r2SCAN-D4//ωB97X-D3(BJ) predicts that gaseous TiF2(NH2)⁻ (singlet, anion of: amidodifluorotitanium) (remark: a ground state's spin is unsure) has an electronic energy of the triplet relative to the singlet of 0.02 eV. B2GP-PLYP-D3(BJ)//ωB97X-D3(BJ) predicts that gaseous Ta(NH2)4⁻ (singlet, anion of: tetraamidotantalum) (remark: the ion is at best metastable) has an electronic energy of the triplet relative to the singlet of 0.50 eV. r2SCAN-D4//ωB97X-D3(BJ) predicts that gaseous La(OMe) (name: methoxolanthanum) has an electronic energy of the triplet relative to the singlet of 0.08 eV. B2GP-PLYP-D3(BJ)//ωB97X-D3(BJ) gives gaseous Zr(OEt)2 (name: diethoxozirconium) (remark: a ground state's spin is unsure) an electronic energy of the triplet relative to the singlet of 0.03 eV. ωB97M-V//ωB97X-D3(BJ) predicts that gaseous Zr(NH2)2 (name: diamidozirconium) (remark: a ground state's spin is unsure; spin-contaminated) has an electronic energy of the triplet relative to the singlet of 0.08 eV. PBE0-D3(BJ)//ωB97X-D3(BJ) predicts that gaseous Ta(NEtMe)3 (name: tris(ethylmethylamido)tantalum) has an electronic energy of the triplet relative to the singlet of 0.06 eV. B2GP-PLYP-D3(BJ)//ωB97X-D3(BJ) predicts that gaseous Pd(allyl)⁻ (singlet, rearranged, anion of: (allyl)palladium) has an electronic energy of the triplet relative to the singlet of 0.75 eV. ωB97M-V//ωB97X-D3(BJ) predicts that gaseous WF3(OH) (name: trifluoro(hydroxo)tungsten) has an electronic energy of the triplet relative to the singlet of 0.52 eV. r2SCAN-D4//ωB97X-D3(BJ) predicts that gaseous RuMe3⁻ (singlet, anion of: trimethylruthenium) has an electronic energy of the triplet relative to the singlet of 0.56 eV. ωB97M-V//ωB97X-D3(BJ) predicts that gaseous HfEtCl (name: chloro(ethyl)hafnium) (remark: the spin-orbit correction may lower a closed shell slightly too much) has an electronic energy of the triplet relative to the singlet of 0.66 eV. ωB97M-V//ωB97X-D3(BJ) gives gaseous MoCp2F⁺ (singlet, cation of: bis(cyclopentadienyl)fluoromolybdenum) an electronic energy of the triplet relative to the singlet of 0.16 eV. PBE0-D3(BJ)//ωB97X-D3(BJ) gives gaseous PtCl(CO)⁺ (singlet, cation of: carbonylchloroplatinum) an electronic energy of the triplet relative to the singlet of 0.43 eV.